Simulation summary

Within r2SCAN+rVV10, the reaction O-[C3H9Si]* + HfCp2Cl2 → O-Hf(C5H5)2Cl* + [C3H9Si]Cl (HfCp2Cl2 = dichlorobis(cyclopentadienyl)hafnium) at a full inhibitor layer of (dimethylamino)trimethylsilane (bound by SiMe3(NMe2) + H* → SiC3H9* + C2H7N; 2.5 per nm²) on non-crystalline HfO2 with 6.7 surface OH groups per square nanometer (lateral cell area: 1.19 nm²) (remark: not checked against measurements; one patch of a glass that a learned potential made) is found to have a reaction energy (from the separated reactants to the separated products) of 0.17 eV. Within B3LYP-D4/C-PCM with no outer waters, the FeF6³⁻ ion in water solution (octahedral, S = 5/2) is found to have a zero-point energy of 24.3 kJ/mol, a harmonic wavenumber of the symmetric stretch of the bonds to Fe of 451 cm-1 and a coordination number of Fe of 6. Within r2SCAN+rVV10, polar orthorhombic (Pca21) ZrO2 with Ba on 3.12% of the cation sites and compensating vacancies on 1.56% of the O sites (clamped to the polar phase's (001) plane at -3% biaxial strain, in its own lowest orientation, one quasi-random Zr31BaO63 cell) is found to have a mean Bader charge of Ba of 1.53 e, a mean Bader charge of Zr of 2.68 e and a mean Bader charge of O of -1.34 e. the Pt(001)/P4mm-PbZr0.5Ti0.5O3(001)/Pt(001) junction in short circuit (17 cation planes thick, ending in PbO, ordered alloy, fcc Pt strained to fit the film, abrupt single-domain model) was studied in TASK on r2SCAN+rVV10 geometries (remark: not checked against measurements), where its out-of-plane electric field in the film (negative if it opposes the polarization) equals -1.6 MV/cm. The ligand transfer O* + NbF5 → O-NbF4* + F*, which hands F to a top Zn atom (originally bonded to 3 O) on clean w-ZnO(10-10) (lateral cell area of 1.34 nm²) was studied in ωB97M-V//r2SCAN+rVV10 (remark: not checked against measurements; a higher saddle may lie on the way), where its activation barrier (from the adsorbed state) equals 0.60 eV, its transition-state energy (relative to the separated reactants) equals -2.46 eV and its reverse barrier equals 0.26 eV. A C interstitial defect in Al2Lu (Fd-3m) was studied in RPBE (remark: not checked against measurements), where its formation energy relative to that of C's most stable site (extreme Al-rich limit, where a native defect costs no energy) equals 0.00 eV, its formation energy relative to that of C's most stable site (extreme Lu-rich limit, where a native defect costs no energy) equals 0.00 eV and its formation energy relative to that of C's most stable site (chemical potentials midway between their two extremes) equals 0.00 eV. Within transition-state theory on ωB97M-V//r2SCAN+rVV10, the reaction APTES → C9H22NO3Si* + H* (by N-H scission, opening one of the surface's Si-O bonds; APTES = (3-aminopropyl)triethoxysilane) on methylated a-SiO2 representing SiOCH, with surface densities of 2.8 nm⁻² for Si-CH3 and 1.4 nm⁻² for OH (1.45 nm² supercell, gas pressure 10 Pa) (remark: r2SCAN+rVV10 missed its lab check on sticking probabilities; one patch of a glass that a learned potential made; the slab may have a lower form; with estimated vibrations) is found to have a log10 of the rate constant of the reaction from the adsorbed state in s⁻¹ (250 °C) of -1.3. HfI4 adsorbed on OH- and NH-terminated β-Si3N4(0001) (6.0 OH/nm², 6.0 NH/nm²) (lateral cell area: 1.50 nm²) was studied in HSE06-D3(BJ)//r2SCAN+rVV10 (remark: not checked against measurements; includes a surface proton's move; the slab has a lower form), where its molecular adsorption energy (negative if bound) equals -2.00 eV. Within PBE0-D3(BJ)/SMD//B3LYP-D4, aqueous Si-N acid hydrolysis of Si(NH2)(OH)2-NHSiH3 (SiN cluster model) with H3O⁺ (associative attack at 1 molar etchant, with 3 more water molecules included explicitly) (remark: this method missed its lab check) is found to have a Gibbs energy of the fourth transition state relative to the separated reactants (Si-N breaks, 25 °C) of -25.9 kJ/mol and a Gibbs energy of the product complex relative to the separated reactants (25 °C) of -53.3 kJ/mol. Within HSE06 on r2SCAN geometries, an O atom (bonded to 1 In and 3 Ga; 2.39 Å from the defect) at an O vacancy holding one H (charge +1; as H on metal; the missing O was bonded to 2 In and 2 Ga; nearest metals In at 2.2 Å, Ga at 2.4 Å, Ga at 2.4 Å, In at 2.8 Å and Ga at 3.4 Å) in amorphous ternary oxide containing indium and gallium in a mole ratio of 1 to 1 (remark: such values missed their lab check; a learned potential made the glass; the sign means little, as η is near 1) is found to have a quadrupole coupling C_Q of ¹⁷O of 4.69 MHz. Within harmonic transition-state theory on rev-vdW-DF2, the reaction Al(CH2CHCH2)(N(CH3)2)* → Al(N(CH3)2)* + CH2CHCH2* on Al/Ir-terminated IrAl(110) (remark: this method missed its lab check on barriers) is found to have a log10 of the forward rate constant in s⁻¹ (200 °C) of 9.3, a log10 of the forward rate constant in s⁻¹ (300 °C) of 10.1, a log10 of the forward rate constant in s⁻¹ (400 °C) of 10.7 and a log10 of the backward rate constant in s⁻¹ (300 °C, per site at unit coverages) of 5.4. Li migration by the interstitial mechanism in 3C-SiC (F-43m) (path: the lowest for long-range travel, charge +1) was studied in DFT-PBEsol (remark: not checked against measurements), where its migration barrier equals 1.93 eV, its migration volume (positive if pressure raises the barrier) equals 1.6 Å³, its slope of the migration barrier with tensile biaxial strain in the (001) plane equals -29 meV/%, its slope of the migration barrier with tensile strain under uniaxial stress along [110] (minimum over orientations) equals -44 meV/% and its slope of the migration barrier with tensile strain under uniaxial stress along [110] (maximum over orientations) equals 13 meV/%. the reaction CF3CH2CF3(g) → CF3CH2CF2(g) + F(g) (parent molecule: 1,1,1,3,3,3-hexafluoropropane) was studied in ωB97M-V//ωB97X-D3(BJ) (remark: not checked against measurements), where its bond dissociation energy at 0 K equals 5.40 eV. the reaction Zn(C2H5)(acac)* → Zn(acac)* + C2H5* on Ir(111) (acac: acetylacetonate) was studied in optB88-vdW//rev-vdW-DF2 (remark: this method puts whole depositions too far uphill), where its reaction energy (each species adsorbed separately) equals -0.29 eV. Within HSE06 on r2SCAN geometries, a recoiling O atom in disilicon dinitride oxide (Si2N2O) (sinoite phase, lattice parameters c < b < a, knock-on atom bound to 2 Si, supercell of 200 atoms at 0 K, launched with 10.9 eV in the [0.34 -0.12 -1] direction, 70° from head-on toward a bonded neighbour, N atom 3.4 Å ahead and 0.9 Å off the launch line, single run) (remark: not checked against measurements) is found to have an energy stored in the relaxed damage of 7.23 eV. tetragonal (P4mm) PbTiO3(001) sandwiched between RuO2-terminated SrRuO3(001) electrodes under short-circuit conditions (17 cation planes thick, ending in PbO, cubic perovskite SrRuO3 strained to fit the film, abrupt single-domain model, with Sr in place of all the outermost cations at its top interface) was studied in r2SCAN+rVV10 (remark: not checked against measurements; carriers spilled into the film in r2SCAN+rVV10, so barriers and fields reflect a pinned band edge, not the interface), where its voltage on the top electrode that makes both polarities equally stable (to first order) equals 0.09 V. Within ωB97X-D3(BJ), gaseous SnOI2⁺ (doublet, cation of: diiodooxotin) is found to have a zero-point energy of 0.090 eV. the gas-phase reaction Ru(EtCp)(dmpd) + Si(OH)4 → Ru(OSi(OH)3)(EtCp) + Hdmpd (second reactant: a molecular model of a silanol, in a model with no Si-H; surface modeled: silica; Hdmpd: 2,4-dimethyl-1,3-pentadiene, dmpd: 2,4-dimethylpentadienyl) was studied in ωB97M-V//ωB97X-D3(BJ), where its Eckart tunneling factor at the highest transition state (100 °C) equals 1, its Eckart tunneling factor at the highest transition state (200 °C) equals 1, its Eckart tunneling factor at the highest transition state (300 °C) equals 1 and its Eckart tunneling factor at the highest transition state (400 °C) equals 1. wurtzite GaN co-doped with Be (8.33% of cation sites) and Sn (8.33% of cation sites) (unstressed, disorder represented by a single Ga40Be4Sn4N48 quasirandom cell) was studied in r2SCAN+rVV10 (remark: not checked against measurements), where its electromechanical coupling kt² equals 1.7 %. the gas-phase dissociative electron attachment e⁻ + Ge(CH2Ph)Cl3 → GeCl3 + CH2Ph⁻ was studied in ωB97M-V//ωB97X-D3(BJ) (remark: not checked against measurements), where its thermochemical threshold energy at 0 K equals 1.98 eV. The H-H pair (interstitial H) in ruthenium (Ru) (P63/mmc) (96-site supercell, H–H distance 2.25 Å, 3 shared host neighbors, each H coordinated by 6 Ru) was studied in PBEsol on rescaled r2SCAN geometries (remark: not checked against measurements), where its binding energy (positive if they attract) equals -0.030 eV. the gas-phase insertion AlF3 + SiH2 → Al(SiH2F)F2 was studied in CCSD(T)//ωB97X-D3(BJ) (remark: the same calculation in ωB97M-V missed its lab check on activation energies), where its transition-state enthalpy at 298 K (relative to the separated reactants, singlet path, step 2 of 2) equals -124.4 kJ/mol. The reaction [C2H2N3]* + Ru(EtCp)2 → EtCp* + [C2H2N3]Ru(EtCp)* (Ru(EtCp)2 = bis(ethylcyclopentadienyl)ruthenium) at a full inhibitor layer of 1,2,4-triazole (bound by triazole → C2H2N3* + ½ H2; 5.6 per nm²), less one molecule per cell, on clean (100)-oriented TiN surface (1.78 nm² supercell, gas pressure 10 Pa) was studied in transition-state theory on r2SCAN+rVV10 (remark: not checked against measurements; a lower path may exist; from a constrained structure, not a true saddle; with estimated vibrations), where its Arrhenius activation energy of the reaction from the adsorbed state (250 °C) equals 5.48 eV, its log10 of the prefactor of the reaction from the adsorbed state in s⁻¹ (250 °C) equals 13.5, its log10 of the rate constant of the reaction from the adsorbed state in s⁻¹ (250 °C) equals -39.3 and its log10 of the reaction probability per collision (250 °C) equals -49.8. the isolated neutral Ar–Ta diatomic system (lowest-energy state found, ratio of the interatomic potential to the unscreened nuclear repulsion) was studied in scalar-relativistic r2SCAN (remark: not checked against measurements), where its screening function (0.7 Å apart) equals 0.0213, its screening function (0.8 Å apart) equals 0.0149 and its screening function (0.9 Å apart) equals 0.0104.